Calculated properties

When the (0 0 1) tetragonal YFeCoB2 surface (space group #119) (terminated by a half-occupied layer of Y over B) is calculated with r2SCAN meta-GGA, the mean in-plane tensile surface stress is 0.1 N/m. When the (0 0 1) orthorhombic Ta3W surface (space group #63) (terminated by Ta3W over Ta3W) is calculated with r2SCAN meta-GGA, the mean in-plane tensile surface stress is 3.5 N/m. We ran r2SCAN meta-GGA on the (1 0 -1) monoclinic CuCo(PO4)2 surface (space group #11) (terminated by 3 O over Co) and found that its mean in-plane tensile surface stress is 0.3 N/m. When the (3 3 1) orthorhombic InWO4 surface (space group #65) (terminated by O over InWO2) is calculated with r2SCAN+U, the mean in-plane tensile surface stress is 0.3 N/m. When the (111) surface of Mo2C (space group Pbcn) (ending in Mo over Mo, Mo and 2 C) is calculated with r2SCAN meta-GGA, the mean in-plane tensile surface stress is 2.0 N/m. When the (0 0 1) triclinic Na2H4Te2O7 surface (space group #2) (terminated by NaO over O) is calculated with r2SCAN meta-GGA, the mean in-plane tensile surface stress is -0.4 N/m. We ran r2SCAN meta-GGA on the (1 0 0) orthorhombic Y3Zn4Si4 surface (space group #71) (terminated by Y3Zn4Si4 over Y3Zn4Si4) and found that its mean in-plane tensile surface stress is 1.0 N/m. When the (1 1 1) cubic Laves phase YPt2 surface (terminated by a half-occupied layer of Pt over Y) is calculated with r2SCAN meta-GGA, the mean in-plane tensile surface stress is 1.8 N/m. We ran r2SCAN meta-GGA on the (0 1 0) orthorhombic Ti3CuO surface (space group #63) (terminated by a half-occupied layer of O over Ti) and found that its mean in-plane tensile surface stress is 1.0 N/m. We ran r2SCAN+rVV10 on the (-1 1 1) surface plane of fibrous red phosphorus (P) (terminated by 12 P over P) and found that its mean in-plane tensile surface stress is 0.0 N/m. We ran r2SCAN meta-GGA on the (0 0 1) orthorhombic CoPt surface (space group #51) (terminated by Co over Pt) and found that its mean in-plane tensile surface stress is 0.2 N/m. When the (100) surface of cubic Laves phase YCo2 (space group Fd-3m) (ending in half a plane of Y over 2 Co) is calculated with r2SCAN meta-GGA, the mean in-plane tensile surface stress is 1.5 N/m. When the (0 0 1) orthorhombic Rh3Te2 surface (space group #63) (terminated by a half-occupied layer of Te over Rh) is calculated with r2SCAN meta-GGA, the mean in-plane tensile surface stress is 0.8 N/m. We ran r2SCAN+rVV10 on the (010) surface of CdZnTe2 (space group Cm) (ending in CdZnTe2 over CdZnTe2) and found that its mean in-plane tensile surface stress is 0.3 N/m. When the (0 1 0) monoclinic LuNbO4 surface (space group #13) (terminated by 2 O over Lu) is calculated with r2SCAN meta-GGA, the mean in-plane tensile surface stress is 1.6 N/m. When the (1 0 1) ThCr2Si2-type BaCo2As2 surface (terminated by As over Co) is calculated with r2SCAN meta-GGA, the mean in-plane tensile surface stress is 0.2 N/m. When the (0 0 1) tetragonal Cu2BeSiTe4 surface (space group #121) (terminated by a half-occupied layer of Cu over 2 Te) is calculated with r2SCAN+rVV10, the mean in-plane tensile surface stress is -0.3 N/m. We ran r2SCAN meta-GGA on the (1 0 -1) monoclinic Y6PtSe5 surface (space group #12) (terminated by Y over Y4PtSe5) and found that its mean in-plane tensile surface stress is 1.6 N/m. When the (10-11) rhombohedral DyAl3 surface (space group #166) (terminated by a half-occupied layer of DyAl over Dy) is calculated with r2SCAN meta-GGA, the mean in-plane tensile surface stress is 1.4 N/m. We ran r2SCAN+rVV10 on the (1 7 0) orthorhombic ZrS3 surface (space group #63) (terminated by S over S, Zr, S, S, S, S, Zr, S and Zr) and found that its mean in-plane tensile surface stress is 0.2 N/m. We ran r2SCAN+U on the (0 0 1) monoclinic CuNiF4 surface (space group #14) (terminated by F over F and CuNi) and found that its mean in-plane tensile surface stress is 1.0 N/m. When the (10-1) surface of LaSn3S6 (space group P21/m) (ending in 2 S over Sn) is calculated with r2SCAN+rVV10, the mean in-plane tensile surface stress is 0.7 N/m. We ran r2SCAN meta-GGA on the (1 1 0) tetragonal CuPdOSe surface (space group #129) (terminated by a half-occupied layer of Pd over CuOSe) and found that its mean in-plane tensile surface stress is 0.5 N/m. We ran r2SCAN meta-GGA on the (100) surface of GaNb4S8 (space group F-43m) (ending in 4 S over 2 Nb) and found that its mean in-plane tensile surface stress is 1.0 N/m. We ran r2SCAN meta-GGA on the (1 0 3) tetragonal Hf2Zn surface (space group #139) (terminated by Hf2Zn over Hf2Zn) and found that its mean in-plane tensile surface stress is 2.0 N/m. We ran r2SCAN meta-GGA on the (0 1 0) orthorhombic Co6Ge2B surface (space group #38) (terminated by Co over Ge) and found that its mean in-plane tensile surface stress is 2.8 N/m. We ran r2SCAN meta-GGA on the (1 0 1) tetragonal ThRh4B4 surface (space group #137) (terminated by a half-occupied layer of Th2B2 over Rh) and found that its mean in-plane tensile surface stress is 3.4 N/m. We ran r2SCAN meta-GGA on the (10-11) rhombohedral La6TaO12 surface (space group #148) (terminated by O over O and La) and found that its mean in-plane tensile surface stress is 0.0 N/m. We ran r2SCAN meta-GGA on the (0 0 1) tetragonal Ti3Si surface (space group #86) (terminated by Si (out of TiSi) over Ti (out of TiSi) and Ti) and found that its mean in-plane tensile surface stress is 1.3 N/m. We ran r2SCAN meta-GGA on the (1 0 2) tetragonal SrCu4SbP2 surface (space group #123) (terminated by Cu over P) and found that its mean in-plane tensile surface stress is 0.7 N/m. We ran r2SCAN meta-GGA on the (0 0 1) orthorhombic Ba2SrO3 surface (space group #71) (terminated by a half-occupied layer of SrO over O) and found that its mean in-plane tensile surface stress is 0.4 N/m. When the (1 1 0) A15 Mo3Pt surface (space group #223) (terminated by a half-occupied layer of Mo over Mo and Pt) is calculated with r2SCAN meta-GGA, the mean in-plane tensile surface stress is 0.3 N/m.